Computed values

trigonal Pb2CdSeTe2 [P3m1] by r²SCAN → hole effective mass m_h* harmonically averaged over directions 0.535 m_0
triclinic Cu3AgNb4O12 [P1] by GGA-PBEsol (remark: doubtful) → hole effective mass m_h* harmonically averaged over directions 2.779 m_0
SrMgSe2 [R-3m] by GGA-PBEsol → hole effective mass m_h* harmonically averaged over directions 0.353 m_0, Voigt–Reuss–Hill shear modulus 30.32 GPa, Young's modulus E in the Hill approximation 76.56 GPa, C11 89.74 GPa, C12 35.05 GPa
orthorhombic Ca2MgAsSb [Cmc21] by GGA-PBEsol → hole effective mass m_h* harmonically averaged over directions 0.464 m_0, Voigt–Reuss–Hill shear modulus 25.95 GPa, Young's modulus E in the Hill approximation 64.65 GPa, Poisson's ratio (Hill) 0.246, longitudinal sound velocity v_l (polycrystalline) 4.571 km s⁻¹
orthorhombic CsK2I2Br [Cmmm] by GGA-PBEsol (remark: doubtful) → hole effective mass m_h* harmonically averaged over directions 1.026 m_0
orthorhombic InAlS2Se [Cmc21] by LDA → hole effective mass m_h* harmonically averaged over directions 0.917 m_0
triclinic ordered ReS1.5Se0.5 [P-1], sheet, 2 layers thick by r2SCAN+D3(BJ) → hole effective mass m_h* harmonically averaged over directions 1.934 m_0
monoclinic BiSb3Se4Te2 [Cm] by rVV10 (remark: doubtful: the gap is so narrow that the bands may be inverted) → hole effective mass m_h* harmonically averaged over directions 0.167 m_0